Computed values

| formula | system | method | remark | result |
|---|---|---|---|---|
| gaseous MoCl3Br2 | name: dibromotrichloromolybdenum | binary-encounter-Bethe (BEB) theory on Hartree-Fock orbitals with an ωB97M-V threshold | not checked against measurements; its ionization threshold is unsure; Hartree-Fock's electronic state may differ from DFT's | peak total electron-impact ionisation cross-section 20.1 Å²; peak position of the electron-impact ionization cross section 70 eV |
| gaseous TMCTS | name: 2,4,6,8-tetramethylcyclotetrasiloxane | binary-encounter-Bethe (BEB) theory on Hartree-Fock orbitals with an ωB97M-V threshold | - | peak total electron-impact ionisation cross-section 27.4 Å² |
| gaseous Ru(CO)3(NMe3) | name: tricarbonyl(trimethylamine)ruthenium | binary-encounter-Bethe (BEB) theory on Hartree-Fock orbitals with an ωB97M-V threshold | not checked against measurements; Hartree-Fock's electronic state may differ from DFT's | peak total electron-impact ionisation cross-section 23.4 Å²; peak position of the electron-impact ionization cross section 85 eV |
| gaseous InCl(NEtMe) | name: chloro(ethylmethylamido)indium | binary-encounter-Bethe (BEB) theory on Hartree-Fock orbitals with an ωB97M-V threshold | not checked against measurements | peak total electron-impact ionisation cross-section 17.4 Å²; peak position of the electron-impact ionization cross section 74 eV |